DFT results

crystal; system; theory; remark; quadrupole coupling C_Q of ¹⁷O [MHz]
amorphous InGaZnO₄; O atom (bonded to 3 In and 1 Ga at 2.01 to 2.44 Å), non-defective cell, melt-quench realization 5; LAK on r²SCAN geometries; "such values missed their lab check; a learned potential made the glass"; 1.73